cleavage of B-O in BF2-OSi(OH)3 (cluster model for borosilicate glass) by HF2⁻/NH4⁺ in aqueous media, 1 M pre-complexed etchant, +3 explicit H2O, associative route
functional: ωB97M-V/C-PCM//B3LYP-D4
remark: this method missed its lab check
Gibbs energy of the reactant complex relative to the separated reactants (25 °C): 6.3 kJ/mol
Gibbs energy of the first intermediate relative to the separated reactants (adduct, 25 °C): -58.6 kJ/mol
Gibbs energy of the second transition state relative to the separated reactants (H transfer, 25 °C): 7.8 kJ/mol
Gibbs energy of the second intermediate relative to the separated reactants (adduct, 25 °C): -18.1 kJ/mol
Gibbs energy of the product complex relative to the separated reactants (25 °C): -75.2 kJ/mol

H3PO4-promoted hydrolytic cleavage of the SiF2-NH bond (Si–N) in cyclic SiF2NH(SiH2NH)3 (a cluster model for silicon nitride) in water, associative pathway, 3 additional explicit waters, etchant concentration 1 mol/L
functional: ωB97M-V/SMD//B3LYP-D4
remark: this method missed its lab check
Gibbs energy of the reactant complex relative to the separated reactants (25 °C): 29.6 kJ/mol
Gibbs energy of the first transition state relative to the separated reactants (Si-O forms, 25 °C): 32.5 kJ/mol
Gibbs energy of the first intermediate relative to the separated reactants (adduct, 25 °C): 19.4 kJ/mol
Gibbs energy of the second transition state relative to the separated reactants (H transfer, 25 °C): 29.3 kJ/mol
Gibbs energy of the second intermediate relative to the separated reactants (adduct, 25 °C): 11.0 kJ/mol
Gibbs energy of the third transition state relative to the separated reactants (Si-O forms, 25 °C): 37.7 kJ/mol